Relaxed structures from a DFT study of an ordered monolayer of the thiol C6H6S (R-SH → RS* + H*, R = phenyl, H* on a surface anion) on bare α-Al2O3(1-102)

They can include metastable forms, forms that only their symmetry keeps from distorting, and reference structures, such as a clean host or a free molecule. Many lattices were held, and may come from another functional. Learned potentials proposed many of the starting structures, and made any amorphous part.

A slab (24 Al, 12 C, 12 H, 36 O and 2 S atoms), relaxed in rev-vdW-DF2 with the first 20 atoms held:
86
Lattice="8.3691 -4.5089 0 2.4292 4.5089 0 0 0 36" pbc="T T F"
O 6.126 -2.041 1
O 1.942 0.214 1
O 6.597 0.615 1
O 2.412 2.869 1
Al 5.25 -0.554 1.405
Al 8.32 0.701 1.405
Al 1.066 1.7 1.405
Al 4.136 2.955 1.405
O 7.798 -3.603 1.92
O 3.613 -1.349 1.92
O 8.557 -1.103 1.92
O 4.373 1.151 1.92
Al 7.069 -1.94 2.686
Al 10.348 -0.797 2.686
Al 2.884 0.315 2.686
Al 6.163 1.457 2.686
O 5.96 -0.501 3.135
O 7.975 1.322 3.135
O 1.775 1.754 3.135
O 3.791 3.577 3.135
O 7.658 -2.36 4.43
O 9.673 -0.534 4.43
O 3.474 -0.105 4.431
O 5.489 1.722 4.429
Al 9.47 -2.461 4.816
Al 5.287 -0.204 4.817
Al 8.595 0.928 4.821
Al 4.41 3.182 4.821
O 5.416 -1.912 5.54
O 7.097 0.094 5.534
O 1.23 0.341 5.542
O 2.912 2.347 5.534
Al 6.351 1.763 6.241
Al 2.163 4.015 6.241
Al 7.218 -1.609 6.261
Al 3.036 0.644 6.261
O 7.032 -3.541 6.634
O 9.036 -1.715 6.611
O 2.845 -1.286 6.631
O 4.855 0.542 6.613
O 6.957 1.329 7.948
O 2.761 3.571 7.95
O 6.567 -1.331 7.954
O 2.378 0.919 7.953
Al 5.467 0.096 8.313
Al 1.272 2.341 8.309
Al 6.359 -3.239 8.378
Al 2.164 -0.991 8.373
O 8.165 -2.967 9.122
O 3.983 -0.715 9.107
O 8.937 -0.473 9.153
O 4.743 1.791 9.151
Al 6.602 2.048 9.652
Al 2.408 4.298 9.652
Al 7.386 -1.37 9.973
Al 3.208 0.866 9.953
O 5.891 -2.451 10.082
O 1.69 -0.203 10.065
O 6.382 0.214 10.131
O 2.216 2.437 10.167
H 5.716 0.146 10.937
H 1.555 2.376 10.957
S 8.488 -1.292 12.001
S 4.121 0.136 11.97
H 3.783 3.08 12.138
H 5.843 -2.559 12.468
C 3.854 2.66 13.143
C 4.068 1.287 13.326
C 6.402 -2.53 13.404
C 7.708 -2.023 13.423
H 1.159 0.063 14.099
C 3.765 3.504 14.251
C 5.826 -3.009 14.582
C 8.435 -2.007 14.624
H 9.452 -1.606 14.639
C 4.228 0.772 14.622
H 7.236 1.103 14.555
H 4.401 -0.298 14.763
C 3.907 2.993 15.543
C 4.149 1.628 15.721
C 6.545 -2.991 15.781
C 7.85 -2.492 15.794
H 3.835 3.662 16.404
H 8.425 -2.473 16.724
H 8.518 1.136 16.697
H 4.269 1.218 16.728

A slab (24 Al, 12 C, 12 H, 36 O and 2 S atoms), relaxed in rev-vdW-DF2 with the first 20 atoms held:
86
Lattice="-1.7554 6.7633 0 -6.6137 -2.2544 0 0 0 36" pbc="T T F"
O -4.201 0.615 1
O -2.243 2.468 1
O -6.427 4.723 1
O -1.772 5.124 1
Al -5.548 -0.554 1.405
Al -2.478 0.701 1.405
Al -6.663 2.955 1.405
Al -3.119 3.955 1.405
O -0.571 0.906 1.92
O -6.425 1.151 1.92
O -4.756 3.16 1.92
O -3.996 5.66 1.92
Al -4.635 1.457 2.686
Al -1.3 2.569 2.686
Al -5.485 4.824 2.686
Al -2.206 5.966 2.686
O -4.839 -0.501 3.135
O -2.823 1.323 3.135
O -7.008 3.577 3.135
O -2.41 4.008 3.135
O -5.308 1.719 4.427
O -0.711 2.149 4.434
O -4.897 4.404 4.428
O -2.88 6.234 4.426
Al -5.508 -0.196 4.817
Al -2.205 0.93 4.822
Al -6.385 3.178 4.819
Al -3.084 4.304 4.816
O -3.7 0.098 5.54
O -2.954 2.598 5.548
O -1.273 4.602 5.53
O -7.137 4.858 5.544
Al -2.021 6.276 6.232
Al -4.441 1.761 6.265
Al -1.143 2.895 6.26
Al -5.339 5.157 6.262
O -5.94 0.546 6.618
O -1.343 0.966 6.64
O -5.535 3.219 6.619
O -3.518 5.053 6.597
O -8.04 3.563 7.937
O -4.225 -1.316 7.962
O -3.856 1.327 7.99
O -1.785 3.174 7.953
Al -5.319 0.125 8.324
Al -2.899 4.586 8.277
Al -2.04 1.27 8.387
Al -6.202 3.48 8.355
O -4.378 3.782 9.008
O -6.794 -0.716 9.117
O -1.874 -0.48 9.177
O -6.035 1.769 9.181
Al -1.785 6.551 9.639
Al -4.199 2.105 9.822
Al -0.961 3.115 9.939
Al -5.181 5.342 9.866
O -6.679 4.284 10.018
O -2.441 2.039 10.074
O -1.973 4.706 10.142
O -4.36 0.174 10.247
H -2.579 4.547 10.941
H -5.077 0.131 10.977
S -4.316 3.988 11.727
H -6.03 -2.004 11.889
S -6.648 0.868 12.074
C -0.146 0.409 12.693
H -3.937 -0.571 13.039
C -0.601 1.705 12.98
C -5.038 4.148 13.33
H -1.765 5.121 13.327
C -2.183 6.107 13.551
C -5.649 5.344 13.728
H -4.472 2.146 13.921
C -1.376 1.909 14.132
C -4.955 3.075 14.231
H -1.734 2.915 14.368
C -2.922 6.325 14.712
C -4.428 -1.302 15.011
C -1.647 0.844 14.992
H -4.921 -0.37 15.301
H -3.13 5.499 15.396
C -5.49 3.204 15.512
H -2.24 1.02 15.893
C -6.108 4.396 15.906
H -5.427 2.362 16.208
H -6.539 4.487 16.906

A slab (24 Al, 12 C, 12 H, 36 O and 2 S atoms), relaxed in rev-vdW-DF2 with the first 20 atoms held:
86
Lattice="8.3691 -4.5089 0 2.4292 4.5089 0 0 0 36" pbc="T T F"
O 6.126 -2.041 1
O 1.942 0.214 1
O 6.597 0.615 1
O 2.412 2.869 1
Al 5.25 -0.554 1.405
Al 8.32 0.701 1.405
Al 1.066 1.7 1.405
Al 4.136 2.955 1.405
O 7.798 -3.603 1.92
O 3.613 -1.349 1.92
O 8.557 -1.103 1.92
O 4.373 1.151 1.92
Al 7.069 -1.94 2.686
Al 10.348 -0.797 2.686
Al 2.884 0.315 2.686
Al 6.163 1.457 2.686
O 5.96 -0.501 3.135
O 7.975 1.322 3.135
O 1.775 1.754 3.135
O 3.791 3.577 3.135
O 7.659 -2.359 4.431
O 9.678 -0.534 4.424
O 3.471 -0.106 4.433
O 5.487 1.722 4.43
Al 9.475 -2.452 4.818
Al 5.284 -0.206 4.815
Al 8.596 0.921 4.818
Al 4.41 3.185 4.822
O 5.413 -1.913 5.542
O 7.093 0.091 5.528
O 2.915 2.35 5.54
O 1.233 0.347 5.551
Al 6.345 1.762 6.237
Al 7.223 -1.613 6.253
Al 3.033 0.645 6.269
Al 2.174 4.016 6.259
O 7.018 -3.549 6.614
O 9.042 -1.703 6.607
O 2.84 -1.288 6.644
O 4.851 0.539 6.606
O 6.569 -1.332 7.947
O 6.949 1.296 7.943
O 2.406 0.933 7.969
O 2.75 3.579 7.986
Al 5.456 0.079 8.292
Al 1.308 2.368 8.305
Al 6.355 -3.286 8.35
Al 2.139 -0.984 8.389
O 8.18 -2.977 8.988
O 4 -0.727 9.109
O 8.934 -0.493 9.207
O 4.768 1.765 9.168
Al 6.599 2.028 9.64
Al 2.395 4.38 9.824
Al 7.385 -1.443 9.872
O 5.88 -2.475 10.025
Al 3.229 0.856 9.952
O 1.724 -0.208 10.057
O 6.454 0.164 10.208
O 2.252 2.456 10.241
H 5.784 0.11 10.99
H 1.652 2.289 11.033
S 8.222 -2.815 11.755
S 4.124 0.164 12.004
H 3.873 3.126 12.151
H 7.954 0.767 12.279
C 3.686 2.687 13.134
C 7.175 -2.69 13.187
C 8.315 1.274 13.176
C 3.804 1.303 13.331
H 0.848 0.083 14.045
C 3.367 3.516 14.21
C 7.661 -2.046 14.333
H 8.672 -1.631 14.339
H 6.492 0.973 14.287
C 7.502 1.392 14.303
C 3.649 0.77 14.62
H 3.749 -0.307 14.771
C 5.547 -2.465 15.444
C 6.84 -1.934 15.457
C 3.188 2.985 15.49
C 3.345 1.611 15.692
H 4.905 -2.371 16.324
H 7.217 -1.419 16.344
H 2.938 3.645 16.325
H 3.216 1.182 16.689

A slab (24 Al, 12 C, 12 H, 36 O and 2 S atoms), relaxed in rev-vdW-DF2 with the first 20 atoms held:
86
Lattice="8.3691 -4.5089 0 2.4292 4.5089 0 0 0 36" pbc="T T F"
O 6.126 -2.041 1
O 1.942 0.214 1
O 6.597 0.615 1
O 2.412 2.869 1
Al 5.25 -0.554 1.405
Al 8.32 0.701 1.405
Al 1.066 1.7 1.405
Al 4.136 2.955 1.405
O 7.798 -3.603 1.92
O 3.613 -1.349 1.92
O 8.557 -1.103 1.92
O 4.373 1.151 1.92
Al 7.069 -1.94 2.686
Al 10.348 -0.797 2.686
Al 2.884 0.315 2.686
Al 6.163 1.457 2.686
O 5.96 -0.501 3.135
O 7.975 1.322 3.135
O 1.775 1.754 3.135
O 3.791 3.577 3.135
O 7.661 -2.359 4.43
O 9.672 -0.537 4.431
O 3.476 -0.104 4.43
O 5.488 1.717 4.431
Al 9.474 -2.454 4.821
Al 5.289 -0.2 4.821
Al 8.593 0.923 4.816
Al 4.408 3.177 4.816
O 5.416 -1.91 5.533
O 7.095 0.091 5.541
O 1.232 0.344 5.533
O 2.911 2.345 5.542
Al 7.22 -1.617 6.242
Al 3.035 0.637 6.242
Al 6.356 1.765 6.261
Al 2.172 4.019 6.262
O 7.024 -3.538 6.613
O 9.031 -1.71 6.634
O 2.839 -1.283 6.613
O 4.846 0.544 6.634
O 6.519 -1.359 7.95
O 2.334 0.895 7.951
O 6.947 1.372 7.953
O 2.763 3.627 7.954
Al 6.311 -3.275 8.312
Al 2.128 -1.022 8.311
Al 9.653 -2.111 8.376
Al 5.468 0.144 8.376
O 8.882 -0.442 9.113
O 4.697 1.812 9.115
O 8.116 -2.937 9.159
O 3.932 -0.684 9.16
Al 7.321 -1.254 9.652
Al 3.136 1 9.653
Al 10.631 -0.22 9.971
Al 6.446 2.034 9.974
O 6.386 0.183 10.061
O 2.201 2.437 10.061
O 5.882 -2.425 10.176
O 1.698 -0.17 10.177
H 6.208 -2.995 10.982
H 2.023 -0.741 10.984
S 9.566 0.172 12.004
S 5.383 2.427 12.008
H 5.573 -0.691 12.07
H 1.382 1.574 12.076
C 5.315 -1.033 13.074
C 1.124 1.224 13.077
C 8.271 -3.928 13.315
C 4.089 -1.669 13.316
H 7.155 -0.312 13.916
H 2.963 1.943 13.926
C 6.2 -0.801 14.127
C 2.009 1.45 14.132
C 10.353 0.21 14.621
C 6.17 2.482 14.626
H 9.401 -0.292 14.809
H 5.216 1.987 14.818
C 5.863 -1.172 15.43
C 1.673 1.066 15.432
C 4.625 -1.772 15.675
C 0.439 0.459 15.672
H 6.561 -0.99 16.251
H 2.372 1.242 16.254
H 4.345 -2.06 16.692
H 0.159 0.16 16.686

A slab (36 Al, 12 C, 12 H, 54 O and 2 S atoms), relaxed in rev-vdW-DF2 with the first 30 atoms held:
116
Lattice="-5.94 9.0178 0 -6.6137 -2.2544 0 0 0 36" pbc="T T F"
O -4.201 0.615 1
O -2.243 2.468 1
O -8.386 2.869 1
O -6.427 4.723 1
O -10.612 6.977 1
O -5.957 7.378 1
Al -5.548 -0.554 1.405
Al -2.478 0.701 1.405
Al -6.662 2.955 1.405
Al -3.119 3.955 1.405
Al -10.847 5.209 1.405
Al -7.303 6.209 1.405
O -7.185 -1.349 1.92
O -6.425 1.151 1.92
O -4.756 3.16 1.92
O -8.941 5.415 1.92
O -3.996 5.66 1.92
O -8.181 7.914 1.92
Al -7.914 0.315 2.686
Al -4.635 1.457 2.686
Al -8.82 3.712 2.686
Al -5.485 4.824 2.686
Al -9.669 7.078 2.686
Al -6.391 8.221 2.686
O -4.839 -0.501 3.135
O -2.823 1.323 3.135
O -9.023 1.754 3.135
O -7.008 3.577 3.135
O -11.192 5.831 3.135
O -6.594 6.263 3.135
O -7.324 -0.105 4.432
O -5.313 1.723 4.426
O -9.494 3.97 4.437
O -4.892 4.409 4.434
O -9.082 6.655 4.426
O -7.066 8.483 4.429
Al -5.513 -0.195 4.82
Al -2.204 0.931 4.821
Al -6.39 3.178 4.816
Al -3.075 4.302 4.823
Al -10.572 5.433 4.821
Al -7.271 6.561 4.813
O -3.703 0.093 5.517
O -7.885 2.35 5.549
O -2.95 2.599 5.534
O -7.135 4.856 5.546
O -5.459 6.858 5.544
O -11.327 7.105 5.531
Al -5.332 5.156 6.247
Al -9.534 7.416 6.239
Al -6.206 8.537 6.241
Al -7.752 0.629 6.266
Al -4.437 1.751 6.25
Al -8.633 4.017 6.26
O -5.939 0.544 6.628
O -1.352 0.963 6.638
O -5.519 3.231 6.608
O -3.52 5.051 6.648
O -9.706 5.479 6.629
O -7.716 7.308 6.599
O -4.226 -1.343 7.927
O -8.421 0.924 7.942
O -3.865 1.374 7.935
O -5.612 8.07 7.948
O -8.001 3.626 7.965
O -6.047 5.434 7.978
Al -6.188 3.411 8.301
Al -7.188 6.9 8.299
Al -5.272 0.135 8.39
Al -2.09 1.268 8.393
Al -9.508 2.32 8.366
Al -10.364 5.828 8.365
O -6.831 -0.687 9.122
O -4.447 3.827 9.145
O -10.274 4.075 9.115
O -1.858 -0.485 9.166
O -6.105 1.809 9.18
O -8.566 6.021 9.169
Al -5.188 5.485 9.617
Al -5.951 8.844 9.608
Al -8.475 4.244 9.723
Al -7.685 0.955 9.81
Al -4.249 2.003 9.996
Al -9.417 7.719 10.005
O -4.431 0.193 10.078
O -2.461 2.053 10.075
O -8.621 2.474 10.097
O -10.862 6.558 10.062
O -6.66 4.376 10.221
O -6.136 6.952 10.197
H -6.289 3.754 10.944
H -6.823 6.839 10.943
H -5.975 0.103 11.358
C -6.659 0.53 12.109
S -4.965 2.769 12.113
H -8.126 4.501 12.096
S -8.439 7.431 12.124
H -1.335 1.044 12.245
C -9.159 4.75 12.37
H -9.786 2.686 12.458
C -10.074 3.722 12.648
C -9.498 6.092 12.606
C -7.68 -0.246 12.684
C -6.305 1.769 12.689
C -4.71 6.283 13.182
C -10.741 6.384 13.192
H -5.062 -1.593 13.394
H -5.422 5.481 13.392
C -5.028 7.616 13.477
C -7.021 2.217 13.813
C -1.766 2.457 13.799
H -5.998 7.86 13.916
H -2.57 1.853 14.223
H -6.759 3.176 14.269
C -8.042 1.441 14.358
H -8.586 1.812 15.23

A slab (36 Al, 12 C, 12 H, 54 O and 2 S atoms), relaxed in rev-vdW-DF2 with the first 30 atoms held:
116
Lattice="-5.94 9.0178 0 -6.6137 -2.2544 0 0 0 36" pbc="T T F"
O -4.201 0.615 1
O -2.243 2.468 1
O -8.386 2.869 1
O -6.427 4.723 1
O -10.612 6.977 1
O -5.957 7.378 1
Al -5.548 -0.554 1.405
Al -2.478 0.701 1.405
Al -6.662 2.955 1.405
Al -3.119 3.955 1.405
Al -10.847 5.209 1.405
Al -7.303 6.209 1.405
O -7.185 -1.349 1.92
O -6.425 1.151 1.92
O -4.756 3.16 1.92
O -8.941 5.415 1.92
O -3.996 5.66 1.92
O -8.181 7.914 1.92
Al -7.914 0.315 2.686
Al -4.635 1.457 2.686
Al -8.82 3.712 2.686
Al -5.485 4.824 2.686
Al -9.669 7.078 2.686
Al -6.391 8.221 2.686
O -4.839 -0.501 3.135
O -2.823 1.323 3.135
O -9.023 1.754 3.135
O -7.008 3.577 3.135
O -11.192 5.831 3.135
O -6.594 6.263 3.135
O -7.321 -0.104 4.421
O -5.312 1.734 4.423
O -9.497 3.975 4.433
O -4.901 4.412 4.437
O -9.077 6.648 4.439
O -7.063 8.471 4.427
Al -5.51 -0.208 4.817
Al -2.2 0.916 4.814
Al -6.393 3.197 4.823
Al -3.087 4.318 4.815
Al -10.579 5.426 4.822
Al -7.257 6.562 4.821
O -3.704 0.084 5.511
O -7.889 2.365 5.542
O -2.953 2.607 5.519
O -11.324 7.094 5.543
O -7.141 4.861 5.565
O -5.456 6.852 5.556
Al -7.763 0.65 6.233
Al -4.455 1.781 6.207
Al -9.508 7.393 6.23
Al -8.628 4.017 6.277
Al -5.34 5.152 6.294
Al -6.196 8.519 6.273
O -5.947 0.551 6.582
O -1.356 0.955 6.592
O -5.538 3.237 6.645
O -3.518 5.055 6.633
O -7.697 7.304 6.635
O -9.713 5.466 6.656
O -4.234 -1.342 7.903
O -8.413 0.931 7.918
O -3.849 1.349 7.878
O -8.044 3.6 8.012
O -5.975 5.443 8.015
O -5.616 8.077 8.007
Al -5.334 0.123 8.285
Al -2.03 1.253 8.311
Al -9.508 2.331 8.32
Al -6.212 3.514 8.407
Al -10.428 5.726 8.387
Al -7.068 6.898 8.354
O -6.829 -0.723 8.933
O -4.379 3.762 9.127
O -1.863 -0.476 9.193
O -6.088 1.792 9.162
O -10.228 4.015 9.209
O -8.548 6.087 9.185
Al -9.464 7.76 9.639
Al -4.207 1.957 9.66
Al -7.565 0.79 9.847
Al -8.391 4.316 9.79
Al -5.139 5.36 9.94
Al -5.971 8.976 9.882
O -4.446 0.193 10.019
O -2.477 2.025 9.996
O -6.644 4.302 10.134
O -10.811 6.575 10.06
O -8.552 2.366 10.179
O -6.124 6.988 10.29
H -9.267 2.164 10.856
H -6.755 6.74 11
H -10.148 5.374 11.482
S -7.169 -0.666 11.813
S -4.306 4.827 12.112
C -9.372 4.898 12.094
H -5.744 1.803 12.304
H -8.285 6.755 12.305
C -9.55 3.586 12.583
C -8.32 5.693 12.589
C -5.712 -0.318 12.762
C -5.235 1.001 12.854
C -5.079 -1.319 13.509
C -8.592 3.067 13.48
C -7.398 5.186 13.495
H -11.39 6.671 13.46
C -4.129 1.302 13.646
H -3.762 2.33 13.674
H -8.686 2.035 13.828
C -7.534 3.857 13.92
H -6.581 5.805 13.869
C -3.978 -1.01 14.314
C -3.491 0.296 14.377
H -6.799 3.429 14.607
H -9.437 7.214 14.89
H -2.618 0.532 14.99

A slab (36 Al, 12 C, 12 H, 54 O and 2 S atoms), relaxed in rev-vdW-DF2 with the first 30 atoms held:
116
Lattice="-5.94 9.0178 0 -6.6137 -2.2544 0 0 0 36" pbc="T T F"
O -4.201 0.615 1
O -2.243 2.468 1
O -8.386 2.869 1
O -6.427 4.723 1
O -10.612 6.977 1
O -5.957 7.378 1
Al -5.548 -0.554 1.405
Al -2.478 0.701 1.405
Al -6.662 2.955 1.405
Al -3.119 3.955 1.405
Al -10.847 5.209 1.405
Al -7.303 6.209 1.405
O -7.185 -1.349 1.92
O -6.425 1.151 1.92
O -4.756 3.16 1.92
O -8.941 5.415 1.92
O -3.996 5.66 1.92
O -8.181 7.914 1.92
Al -7.914 0.315 2.686
Al -4.635 1.457 2.686
Al -8.82 3.712 2.686
Al -5.485 4.824 2.686
Al -9.669 7.078 2.686
Al -6.391 8.221 2.686
O -4.839 -0.501 3.135
O -2.823 1.323 3.135
O -9.023 1.754 3.135
O -7.008 3.577 3.135
O -11.192 5.831 3.135
O -6.594 6.263 3.135
O -7.325 -0.105 4.428
O -5.311 1.723 4.427
O -9.495 3.974 4.433
O -4.892 4.405 4.435
O -9.084 6.657 4.428
O -7.065 8.484 4.425
Al -5.513 -0.193 4.816
Al -2.205 0.927 4.821
Al -6.391 3.178 4.821
Al -3.076 4.305 4.825
Al -10.571 5.435 4.819
Al -7.27 6.558 4.813
O -3.704 0.097 5.537
O -7.886 2.346 5.537
O -2.957 2.595 5.539
O -7.137 4.853 5.538
O -5.456 6.862 5.535
O -11.323 7.111 5.541
Al -5.321 5.15 6.243
Al -6.2 8.533 6.239
Al -7.765 0.637 6.258
Al -4.44 1.762 6.263
Al -8.636 4.017 6.254
Al -9.534 7.412 6.254
O -5.944 0.542 6.608
O -1.346 0.961 6.624
O -5.529 3.224 6.635
O -3.511 5.051 6.64
O -9.708 5.484 6.637
O -7.714 7.308 6.589
O -8.419 0.905 7.936
O -8.025 3.62 7.948
O -6.013 5.47 7.924
O -4.225 -1.338 7.963
O -3.865 1.331 7.98
O -5.603 8.08 7.958
Al -5.347 0.11 8.318
Al -7.156 6.893 8.273
Al -2.029 1.282 8.38
Al -9.455 2.341 8.376
Al -6.234 3.437 8.358
Al -10.373 5.776 8.38
O -6.822 -0.719 9.093
O -1.863 -0.49 9.117
O -4.394 3.808 9.113
O -6.066 1.765 9.157
O -10.27 4.061 9.167
O -8.556 6.033 9.163
Al -5.221 5.431 9.601
Al -5.953 8.831 9.657
Al -4.226 2.062 9.788
Al -8.375 4.241 9.781
Al -9.346 7.637 9.922
Al -7.665 0.936 9.977
O -4.446 0.162 10.136
O -2.477 2.007 10.076
O -8.614 2.464 10.098
O -6.606 4.335 10.067
O -10.845 6.56 10.093
O -6.106 6.955 10.195
H -5.141 -0.032 10.839
H -6.779 6.89 10.929
H -5.908 2.964 11.314
H -9.759 5.219 11.718
C -5.198 2.49 12.007
H -3.92 4.217 12.014
S -8.385 7.832 12.045
S -6.859 0.25 12.085
C -8.855 5.08 12.333
C -4.148 3.271 12.513
C -5.536 1.268 12.637
H -9.154 2.974 12.66
C -8.082 6.213 12.673
C -8.572 3.847 12.939
C -3.402 2.852 13.608
C -7.024 6.063 13.591
C -4.776 0.849 13.741
H -6.417 6.937 13.843
C -7.54 3.715 13.864
H -2.57 3.446 13.984
H -5.008 -0.106 14.218
C -3.73 1.636 14.218
C -6.764 4.831 14.185
H -7.326 2.745 14.316
H -5.94 4.738 14.897
H -3.146 1.285 15.072
